We ran optB86b-vdW on MgY3N (#221) ((001) plane strained biaxially by +3%, remaining dimensions unchanged) and found that its calculated E_gap is 0.00 eV. We ran r2SCAN on AuCuCl6 (#148) and found that its calculated E_gap is 0.17 eV. We ran sX-LDA on KCd2InSe4 (#121) and found that its calculated E_g (direct) is 1.425 eV. When LuCuSnS3 (#11) is calculated with mTASK, the electron effective mass is 0.45 mₑ.